Task: estimate the PET-OMAD-S (machine-learned potential) result for the zinc indium aluminum oxide Zn3InAlO6 (space group #160) (-2% biaxial strain in the (0001) plane).
Answer: volume 11 Å³ per atom

Q: What does MACE-MPA-0 (machine-learned potential) give for the tantalum niobium silicide Ta3Nb3Si2 (space group #155)?
A: The energy of formation is -0.4 eV per atom.